Computed values

ωB97M-V//ωB97X-D3(BJ) predicts that the gas-phase dissociative electron attachment e⁻ + Hf(MeCp)(NMe2)2 → Hf(NMe2)2 + MeCp⁻ (remark: not checked against measurements) has a thermochemical threshold energy at 0 K of 2.52 eV. r2SCAN meta-GGA predicts that the a fault with a vector of about [0.43 -0.36 0.5], which began as the Al-rich antiphase boundary on (2 1 0) with displacement vector 1/2[1 -1 1] in CsCl-type IrAl (remark: it slid to another displacement vector as it relaxed) has a radius of the largest interstitial hole, to the nearest nucleus of 1.77 Å. PBE0-D3(BJ)/SMD//B3LYP-D4 with 12 explicit outer waters gives the acid dissociation [Hg(H2O)6]²⁺ ⇌ [Hg(OH)(H2O)3]⁺ + 2 H2O + H⁺ in water (remark: the same calculation in ωB97M-V/SMD missed its lab check; the method's mean absolute error on like measurements is 2.2 log units) a pKa at 25 °C of -0.6. PBEsol (partly with r2SCAN force constants) + T-matrix and Boltzmann transport gives a Sn_P center in zincblende aluminum phosphide [F-43m, #216] (defect charge -1, concentration 1e20 cm⁻³, carrier-phonon scattering not included) (remark: the same calculation in r2SCAN missed its lab check on dopants that give free carriers) a lattice thermal conductivity at 300 K (with only the defect's mass change) of 40.2 W/(m K). r2SCAN on rescaled PBEsol geometries gives cleavage through a sheet of interstitial N in the (0001) plane of Co [P63/mmc] (4.78 N per nm² or 1 per 4 primitive cells of the plane, neutral cell, cut between atomic planes 1.98 Å apart) (remark: not checked against measurements) a change in the relaxed work of separation per N atom (its segregation energy from the crystal to the new surface, negative if it embrittles) of -0.74 eV, a relative change in the relaxed work of separation (from the pure crystal's) of -12.9 % and a relaxed work of separation (both faces together) of 3.82 J/m². ωB97X-D3(BJ) gives an intermediate of the gas-phase silylation Ir(C2H4)2Cp + SiH4 → Ir(C2H4)2(SiH3) + CpH (singlet, whose only reacting bonds are the old Ir-C and the new Ir-Si) an entropy at 298 K and 1 bar relative to the separated reactants of -146.9 J/(mol K), a Ir-H distance (additional bond between the two reactants) of 1.58 Å, a Ir-H Mayer bond order (additional bond between the two reactants) of 0.78 and a total Hirshfeld charge on the first reactant's atoms of 0.12 e. PBE0-D3(BJ)//ωB97X-D3(BJ) gives the gas-phase dissociative electron attachment e⁻ + MgCl(OSiMe3) → MgCl + OSiMe3⁻ (remark: not checked against measurements) a thermochemical threshold energy at 0 K of 1.92 eV. r2SCAN+rVV10 predicts that zinc blende AlN with B on 16.7% of the cation sites and Y on 16.7% of the cation sites (stress-free, one quasi-random Al32B8Y8N48 cell) has a volume per cation site of 21.59 Å³. CCSD(T)//ωB97X-D3(BJ) predicts that the gas-phase reaction e + ZrH → H⁺ + Zr + 2e (remark: not checked against measurements; a ground state's spin is unsure; an atom's spin-orbit lowering may be too small) has a thermochemical threshold energy at 0 K of 15.95 eV. optB88-vdW//rev-vdW-DF2 gives Ti(N(CH3)2)2Cl adsorbed on Al-terminated γ-TiAl(110) (remark: the same calculation in rev-vdW-DF2 missed its lab check) a formation energy (against Ti(s), CH4(g), NH3(g), HCl(g) and H2(g)) of -1.00 eV. r2SCAN+rVV10//rev-vdW-DF2 gives the reaction TiBr4(g) + 13/2 [Al(CH3)2Cl]2(g) + 13/2 H2(g) → Al3Ti(s) + 26/3 Al(CH3)3(g) + 4/3 AlBr3(g) + 13 HCl(g) (remark: this method missed its lab check, putting depositions too far uphill) an electronic reaction energy of 24.55 eV, a reaction free energy with each gas at 1 bar (200 °C) of 16.95 eV, a reaction free energy with each gas at 1 bar (300 °C) of 15.46 eV and a reaction free energy with each gas at 1 bar (400 °C) of 14.01 eV. r2SCAN meta-GGA predicts that As substituting for Si at the (114)[1-10] symmetric tilt grain boundary in C11b WSi2 (substituting for Si 3.5 Å from the boundary plane, one solute atom per 0.82 nm²) (remark: not checked against measurements) has a segregation energy from a substitutional site in bulk WSi2 (negative if bound) of -0.25 eV.